Calculated properties

Crystal  Case  Functional  Remark  Result
amorphous Si3N4 with 4.3 NH2 and 4.3 NH per nm²  bis(ethylcyclopentadienyl)ruthenium adsorbed on a full inhibitor layer of CF3COOH (bound by CF3COOH + NH2* → C2O2F3* + NH3; 3.4 per nm²), less one molecule per cell,, 1.16 nm² cell  transition-state theory on optB88-vdW//r2SCAN+rVV10  not checked against measurements; one patch of a glass that a learned potential made; the slab has a lower form; with estimated vibrations  Arrhenius activation energy of molecular desorption (250 °C) 1.01 eV; log10 of the rate constant of molecular desorption in s⁻¹ (150 °C) 6.2; log10 of the rate constant of molecular desorption in s⁻¹ (250 °C) 8.5; log10 of the rate constant of molecular desorption in s⁻¹ (350 °C) 10.0
amorphous TiO2 with 4.1 OH per nm²  bis(cyclopentadienyl)dimethylhafnium adsorbed, 1.46 nm² cell  transition-state theory on optB88-vdW//r2SCAN+rVV10  not checked against measurements; one patch of a glass that a learned potential made  Arrhenius activation energy of molecular desorption (250 °C) 1.13 eV; log10 of the rate constant of molecular desorption in s⁻¹ (150 °C) 4.6; log10 of the rate constant of molecular desorption in s⁻¹ (250 °C) 7.2; log10 of the rate constant of molecular desorption in s⁻¹ (350 °C) 8.9; log10 of the rate constant of molecular desorption in s⁻¹ (450 °C) 10.1
bare Mo(110)  bis(acetylacetonato)dioxomolybdenum adsorbed on a full inhibitor layer of aniline (bound by aniline → C6H6N* + ½ H2; 2.6 per nm²), 1.54 nm² cell  transition-state theory on r2SCAN+rVV10  not checked against measurements; with estimated vibrations  Arrhenius activation energy of molecular desorption (250 °C) 1.07 eV; log10 of the prefactor of molecular desorption in s⁻¹ (250 °C) 18.6; log10 of the rate constant of molecular desorption in s⁻¹ (150 °C) 5.8; log10 of the rate constant of molecular desorption in s⁻¹ (250 °C) 8.3; log10 of the rate constant of molecular desorption in s⁻¹ (350 °C) 9.9
methylated amorphous SiO2 (a model of SiOCH), with 2.8 Si-CH3 and 1.4 OH per nm², carrying the product of O-H* + RuCp2 → O-Ru(C5H5)* + CpH  H2 adsorbed, 1.45 nm² supercell  transition-state theory on HSE06-D3(BJ)//r2SCAN+rVV10  not checked against measurements; one patch of a glass that a learned potential made; the slab may have a lower form  Arrhenius activation energy of molecular desorption (250 °C) 0.41 eV; log10 of the rate constant of molecular desorption in s⁻¹ (150 °C) 10.5; log10 of the rate constant of molecular desorption in s⁻¹ (250 °C) 11.4; log10 of the rate constant of molecular desorption in s⁻¹ (350 °C) 12.0; log10 of the rate constant of molecular desorption in s⁻¹ (450 °C) 12.5
TiN(111) capped by 1 ML O in the next-layer N positions, with one in three O bearing H  MoO2Cl2 adsorbed on a full inhibitor layer of trimethoxy(propyl)silane (bound by Si(nPr)(OMe)3 + H* → SiC5H13O2* + CH4O; 1.8 per nm²), 1.62 nm² supercell  transition-state theory on r2SCAN+rVV10  not checked against measurements; the adsorbed precursor is ionized, so this holds only at about one per cell; with estimated vibrations  Arrhenius activation energy of molecular desorption (400 °C) 0.77 eV; log10 of the prefactor of molecular desorption in s⁻¹ (400 °C) 16.4; log10 of the rate constant of molecular desorption in s⁻¹ (250 °C) 9.0; log10 of the rate constant of molecular desorption in s⁻¹ (400 °C) 10.7; log10 of the rate constant of molecular desorption in s⁻¹ (550 °C) 11.7
bare Ru(0001)  RuO4 adsorbed on a full inhibitor layer of hexafluoroacetylacetone (enol) (bound by Hhfac → C5HO2F6* + ½ H2; 2.5 per nm²), less one molecule per cell,, 1.57 nm² cell  transition-state theory on rev-vdW-DF2//r2SCAN+rVV10  not checked against measurements; with estimated vibrations  Arrhenius activation energy of molecular desorption (250 °C) 3.98 eV; log10 of the rate constant of molecular desorption in s⁻¹ (150 °C) -29.7; log10 of the rate constant of molecular desorption in s⁻¹ (250 °C) -20.6; log10 of the rate constant of molecular desorption in s⁻¹ (350 °C) -14.5
disordered RuO2 adlayer on Ru(0001) with surface OH coverage of 3.8 per nm² (model of native RuOx on Ru)  tricarbonyl(trimethylenemethane)ruthenium adsorbed, 1.57 nm² supercell  transition-state theory on r2SCAN+rVV10  not checked against measurements; includes a change of the surface's moments; one patch of a glass that a learned potential made; the adsorbed molecule has a nearly broken bond  Arrhenius activation energy of molecular desorption (250 °C) 1.05 eV; log10 of the prefactor of molecular desorption in s⁻¹ (250 °C) 19.6; log10 of the rate constant of molecular desorption in s⁻¹ (150 °C) 7.1; log10 of the rate constant of molecular desorption in s⁻¹ (250 °C) 9.5; log10 of the rate constant of molecular desorption in s⁻¹ (350 °C) 11.1; log10 of the rate constant of molecular desorption in s⁻¹ (450 °C) 12.2
a-HfO2 with an OH site density of 6.7 sites/nm²  HfCl4 adsorbed on a full inhibitor layer of iodoethane (bound by EtI → C2H5* + I*; 1.7 per nm²), 1.19 nm² supercell  transition-state theory on optB88-vdW//r2SCAN+rVV10  not checked against measurements; one patch of a glass that a learned potential made; with estimated vibrations  Arrhenius activation energy of molecular desorption (250 °C) 1.63 eV; log10 of the rate constant of molecular desorption in s⁻¹ (150 °C) -1.3; log10 of the rate constant of molecular desorption in s⁻¹ (250 °C) 2.5; log10 of the rate constant of molecular desorption in s⁻¹ (350 °C) 5.0
amorphous MoO3, OH coverage 4.1 nm⁻² (native MoOx model)  MoCl5 adsorbed, 1.46 nm² supercell  transition-state theory on r2SCAN+rVV10  not checked against measurements; one patch of a glass that a learned potential made  Arrhenius activation energy of molecular desorption (250 °C) 1.04 eV; log10 of the prefactor of molecular desorption in s⁻¹ (250 °C) 17.5; log10 of the rate constant of molecular desorption in s⁻¹ (150 °C) 5.0; log10 of the rate constant of molecular desorption in s⁻¹ (250 °C) 7.4; log10 of the rate constant of molecular desorption in s⁻¹ (350 °C) 9.0; log10 of the rate constant of molecular desorption in s⁻¹ (450 °C) 10.2
hydroxylated m-ZrO2(-111) slab carrying 4.5 bridging OH per nm²  tricarbonyl(trimethylenemethane)ruthenium adsorbed on a full inhibitor layer of butanethiol (bound by BuSH + OH* → C4H9S* + H2O; 3.0 per nm²), 1.33 nm² supercell  transition-state theory on HSE06-D3(BJ)//r2SCAN+rVV10  not checked against measurements; with estimated vibrations  Arrhenius activation energy of molecular desorption (250 °C) 0.79 eV; log10 of the rate constant of molecular desorption in s⁻¹ (150 °C) 8.2; log10 of the rate constant of molecular desorption in s⁻¹ (250 °C) 10.0; log10 of the rate constant of molecular desorption in s⁻¹ (350 °C) 11.2
bare W(110)  HfI4 adsorbed on a full inhibitor layer of butanal (bound by butanal → C4H7O* + ½ H2; 4.0 per nm²), less one molecule per cell,, 1.48 nm² cell  transition-state theory on rev-vdW-DF2//r2SCAN+rVV10  not checked against measurements; with estimated vibrations  Arrhenius activation energy of molecular desorption (250 °C) 1.52 eV; log10 of the rate constant of molecular desorption in s⁻¹ (150 °C) 0.6; log10 of the rate constant of molecular desorption in s⁻¹ (250 °C) 4.1; log10 of the rate constant of molecular desorption in s⁻¹ (350 °C) 6.5
a-Ta2O5 with an OH site density of 4.7 sites/nm²  MoCl5 adsorbed on a full inhibitor layer of aniline (bound by aniline + OH* → C6H6N* + H2O; 3.9 per nm²), less one molecule per cell,, 1.27 nm² supercell  transition-state theory on r2SCAN+rVV10  not checked against measurements; one patch of a glass that a learned potential made; the adsorbed precursor is ionized, so this holds only at about one per cell; the slab has a lower form; with estimated vibrations  Arrhenius activation energy of molecular desorption (400 °C) 0.95 eV; log10 of the prefactor of molecular desorption in s⁻¹ (400 °C) 16.5; log10 of the rate constant of molecular desorption in s⁻¹ (250 °C) 7.4; log10 of the rate constant of molecular desorption in s⁻¹ (400 °C) 9.5; log10 of the rate constant of molecular desorption in s⁻¹ (550 °C) 10.7
a-Al2O3 with an OH site density of 7.2 sites/nm²  tricarbonyl(cycloheptatriene)molybdenum adsorbed on a full inhibitor layer of aniline (bound by aniline + OH* → C6H6N* + H2O; 4.5 per nm²), less one molecule per cell,, 1.11 nm² supercell  transition-state theory on optB88-vdW//r2SCAN+rVV10  not checked against measurements; one patch of a glass that a learned potential made; the slab has a lower form; with estimated vibrations  Arrhenius activation energy of molecular desorption (250 °C) 0.74 eV; log10 of the rate constant of molecular desorption in s⁻¹ (150 °C) 9.1; log10 of the rate constant of molecular desorption in s⁻¹ (250 °C) 10.8; log10 of the rate constant of molecular desorption in s⁻¹ (350 °C) 11.9
clean NiAl(110)  HfCl4 adsorbed, 0.92 nm² supercell  transition-state theory on r2SCAN+rVV10  not checked against measurements  Arrhenius activation energy of molecular desorption (250 °C) 1.45 eV; log10 of the prefactor of molecular desorption in s⁻¹ (250 °C) 16.8; log10 of the rate constant of molecular desorption in s⁻¹ (150 °C) -0.5; log10 of the rate constant of molecular desorption in s⁻¹ (250 °C) 2.9; log10 of the rate constant of molecular desorption in s⁻¹ (350 °C) 5.1; log10 of the rate constant of molecular desorption in s⁻¹ (450 °C) 6.7
pristine Cu(111)  RuO4 adsorbed on a full inhibitor layer of 1-hexyne (bound by BuCCH → C6H9* + ½ H2; 6.1 per nm²), less one molecule per cell,, 1.48 nm² supercell  transition-state theory on r2SCAN+rVV10  not checked against measurements; the inhibitors move aside, over an unknown barrier; with estimated vibrations  Arrhenius activation energy of molecular desorption (250 °C) 3.68 eV; log10 of the prefactor of molecular desorption in s⁻¹ (250 °C) 17.0; log10 of the rate constant of molecular desorption in s⁻¹ (150 °C) -26.8; log10 of the rate constant of molecular desorption in s⁻¹ (250 °C) -18.4; log10 of the rate constant of molecular desorption in s⁻¹ (350 °C) -12.7
amorphous WO3 with 4.1 OH per nm² (a model of tungsten's native oxide)  tricarbonyl(2,3-dimethylbutadiene)ruthenium adsorbed, 1.46 nm² cell  transition-state theory on r2SCAN+rVV10  not checked against measurements; one patch of a glass that a learned potential made  Arrhenius activation energy of molecular desorption (250 °C) 0.73 eV; log10 of the prefactor of molecular desorption in s⁻¹ (250 °C) 18.3; log10 of the rate constant of molecular desorption in s⁻¹ (150 °C) 9.6; log10 of the rate constant of molecular desorption in s⁻¹ (250 °C) 11.3; log10 of the rate constant of molecular desorption in s⁻¹ (350 °C) 12.4; log10 of the rate constant of molecular desorption in s⁻¹ (450 °C) 13.1
bare C54-TiSi2(001)  tricarbonyl(trimethylenemethane)ruthenium adsorbed on a full inhibitor layer of 3-hexyne (bound by hexyne → C6H9* + H*; 2.6 per nm²), less one molecule per cell,, 1.57 nm² cell  transition-state theory on r2SCAN+rVV10  not checked against measurements; the slab has a lower form; with estimated vibrations  Arrhenius activation energy of molecular desorption (250 °C) 1.01 eV; log10 of the prefactor of molecular desorption in s⁻¹ (250 °C) 19.2; log10 of the rate constant of molecular desorption in s⁻¹ (150 °C) 7.2; log10 of the rate constant of molecular desorption in s⁻¹ (250 °C) 9.5; log10 of the rate constant of molecular desorption in s⁻¹ (350 °C) 11.0